Calculated properties

According to DFT (PBEsol), the band of the rock of SiH2 bonded to two Si (mixed with the rock of GeH2 bonded to two Si; one mode per cell) at the reacting site before the step H* + H* → H2(g) (with both atoms from the first of two neighbouring top atoms that aren't dimerised (SiH-H and GeH-H); each site atom also has an outer H) on (2×1) phase of H-covered Si(001) (2.4 nm² surface cell) (remark: not checked against measurements; less sure, as it couples to atoms that were held) has an IR intensity per cell from the dynamic dipole normal to the surface of 0.1 km/mol.
At the r2SCAN+rVV10 level, the band of the symmetric Si-C stretch of CH3 bonded to Si (mixed with the motion of the slab's own bonds; one mode per cell) at the reacting site after the step O-H* + SiMe3(OEt) → O-SiMe2(OEt)* + CH4 on OH-terminated amorphous SiO2 (4.1 OH nm⁻²) (1.5 nm² surface cell) (remark: not checked against measurements; one small patch, and a learned potential made the glass; the product may have lower forms; less sure, as it couples to atoms that were held) shows an IR intensity per cell from the dynamic dipole normal to the surface of 0.1 km/mol.